First-principles data

Within r2SCAN, Ti$_{2}$GeO$_{2}$ [Immm] is found to have a density of 5.33 g/cm³, an energy above competing phases of 165 meV/atom, a cohesive energy of 5.92 eV/atom and a states at Fermi level of 0.45 per eV per atom.

Within r²SCAN+U, Ba6Ni3ScHfRuO18 [R3m] is found to have a largest atomic moment of 1.49 μB, a magnetisation of 0.00 T and a lead of parallel spins over the best other order of -27.1 meV per magnetic atom.